[HSE06] Sc4BBr3Cl2 in P-1, selenium at the bromine position (Se_Br) (site 1 of 2), site fraction 1/9 (remark: doubtful: it includes the strain energy of another functional's geometry): substitution energy = -0.1 eV
[rVV10] ordered TiBr0.5I2.5 in Amm2, sulfur at the iodine position (S_I) (site 2 of 3), site fraction 1/20: substitution energy = -0.2 eV